Calculated properties

In8As7P (F-43m) by HSE06 -> energy of formation -0.3 eV per atom
Nb2Al3 (I4/mmm) by r²SCAN -> energy of formation -0.2 eV per atom
Th2CBr3 (C2/m) by r2SCAN+rVV10 -> energy of formation -1.5 eV per atom
YAl7N8 (Cm) by r²SCAN -> energy of formation -1.5 eV per atom